| Compound | Space group | System | Functional | Remark | Surface energy [J/m2] | observed |
|---|---|---|---|---|---|---|
| Ruddlesden-Popper Ba2PbO4 | I4/mmm | (001) face, t_film = 6.6 Å | PBE+D3(BJ) | doubtful: it includes the strain energy of another functional's geometry | 0.73 | - |
| B1 Co1 Fe1 | Ima2 | (010) face, t_film = 7.5 Å | DFT-PBEsol | - | 3.55 | - |
| C2 La1 Ni1 | Amm2 | (010) face, t_film = 9.1 Å | vdW-DF-cx | doubtful: it includes the strain energy of another functional's geometry | 2.09 | - |
| Co2PBr | P-6m2 | (11-20) surface, 4.8 Å film | MACE-MPA-0 (machine-learned potential) | - | 0.47 | - |
| Hf1 N2 Ti1 | C2/m | (010) face, t_film = 6.1 Å | DFT (LDA) | - | 3.27 | - |
| β-MoSi2 | P6222 | (0001) face, t_film = 8.8 Å | PET-OMat-S (machine-learned potential) | - | 1.71 | - |
| C3 Nb1 Ta1 Ti1 | I4mm | (110) face, t_film = 4.4 Å | PET-MAD-S 1.6 (machine-learned potential) | - | 1.93 | - |
| monoclinic NbTe2 | C2/m | (010) face, t_film = 7.2 Å | rev-vdW-DF2 | doubtful: it includes the strain energy of another functional's geometry | 0.71 | - |
| Ge1 O4 Si1 | P21 | (100) face, t_film = 4.4 Å | DFT (LDA) | doubtful: it includes the strain energy of another functional's geometry | 0.55 | - |
| NbC | F-43m | (110) surface, 3.4 Å film | PW91 | doubtful: it includes the strain energy of another functional's geometry | 2.05 | NbC (Fm-3m): mean surface energy 2.35 J/m² |
| Ga3 P2 Sb1 | Imm2 | (010) face, t_film = 12.2 Å | r2SCAN+rVV10 | doubtful: it includes the strain energy of another functional's geometry | 1.01 | - |
| Cl1 N1 Ti2 | P-6m2 | (11-20) face, t_film = 9.0 Å | DFT (LDA) | doubtful: it includes the strain energy of another functional's geometry | 1.46 | - |
| wurtzite InN | P63mc | (10-10) surface, 12.3 Å film | DFT-r2SCAN | doubtful: it includes the strain energy of another functional's geometry | 1.45 | - |
| Ge2 Ni1 Pt1 Ti2 | R3m | (11-20) face, t_film = 6.1 Å | DFT-PBEsol | - | 2.24 | - |
| Ba1 C2 Mg1 O6 | R-3m | (11-20) face, t_film = 10.1 Å | MACE-MPA-0 (machine-learned potential) | - | 0.81 | - |
| H1 In1 O2 | Pmn21 | (100) face, t_film = 8.3 Å | SevenNet-l3i5 (machine-learned potential) | - | 1.18 | - |
| CoNi3Si2 | P21/m | (010) surface, 7.3 Å film | MACE-MPA-0 (machine-learned potential) | - | 2.15 | - |
| wurtzite CdS | P63mc | (11-20) surface, 6.2 Å film | PET-MAD-S 1.6 (machine-learned potential) | - | 0.46 | - |
| orthorhombic PtSi | Pnma | (100) face, t_film = 11.2 Å | DFT-PBEsol | - | 1.76 | - |
| tetragonal YBa2Cu3O6 | P4/mmm | (101) face, t_film = 7.4 Å | DFT-r2SCAN | - | 1.05 | - |
| Al1 Ti1 | P-6m2 | (11-20) face, t_film = 10.1 Å | DFT (LDA) | doubtful: it includes the strain energy of another functional's geometry | 1.70 | - |
| B4 Mo1 | Immm | (110) face, t_film = 5.1 Å | DFT-PBEsol | - | 2.32 | - |
| Ag1 Li2 Sn1 | Fm-3m | (110) face, t_film = 4.5 Å | MACE-MPA-0 (machine-learned potential) | - | 0.51 | - |
| Cd2 Mn1 S3 | Imm2 | (010) face, t_film = 18.1 Å | DFT-PBEsol | - | 0.43 | - |
| Nb4CN2 | I4/mmm | (100) surface, 4.4 Å film | DFT-r2SCAN | doubtful: it includes the strain energy of another functional's geometry | 1.70 | - |
| NbVC | P3m1 | (11-20) surface, 7.5 Å film | DFT (LDA) | doubtful: it includes the strain energy of another functional's geometry | 3.43 | - |
| ZrN | P63/mmc | (10-10) surface, 5.5 Å film | DFT-PBEsol | - | 1.66 | - |
| Ge1 S2 | P3221 | (10-11) face, t_film = 8.0 Å | DFT (LDA) | - | 0.57 | - |
| δ-TaNi3 | - | (001) face, t_film = 9.1 Å | DFT-PBE | - | 2.54 | - |
| Hg2 Mg1 | I4/mmm | (110) face, t_film = 13.8 Å | DFT-PBEsol | doubtful: it includes the strain energy of another functional's geometry | 0.46 | - |
| Ga1 N2 Sc1 | Pmc21 | (010) face, t_film = 17.8 Å | PET-MAD-S 1.6 (machine-learned potential) | - | 1.86 | - |
| tetragonal WSi2 | I4/mmm | (001) surface, 3.9 Å film | rev-vdW-DF2 | - | 2.57 | - |